Computed values

DFT (r2SCAN) gives Ba2OsH6 in Fm-3m (remark: without LO-TO splitting) a highest-frequency Γ mode without LO–TO splitting of 1857 cm⁻¹.

DFT (r2SCAN) gives Sc3Ga5O12 in Ia-3d (remark: without LO-TO splitting) a highest-frequency Γ mode without LO–TO splitting of 795 cm⁻¹.

DFT (r2SCAN) predicts that BaCa(SO4)2 in P-3m1 (remark: has imaginary modes; without LO-TO splitting) has a highest-frequency Γ mode without LO–TO splitting of 1189 cm⁻¹.

r2SCAN+rVV10 gives HfTiS4 in C2/m (remark: without LO-TO splitting) a highest-frequency Γ mode without LO–TO splitting of 353 cm⁻¹.